Computed values

When hafnium nitride (Pm-3m) is calculated with r2SCAN meta-GGA, the formation enthalpy is -0.85 eV per atom. In the lab, HfN (Fm-3m) shows a formation enthalpy of -369.3 kJ/mol (298 K). We ran DFT (PBE) on Fe2SbTi (Fm-3m) and found that its formation enthalpy is -0.26 eV per atom. When RbCd4P3 (P4/mmm) is calculated with r²SCAN+rVV10, the formation enthalpy is -0.26 eV per atom. We ran DFT (PBE) on dipotassium diselenide (P-62m) and found that its formation enthalpy is -0.95 eV per atom.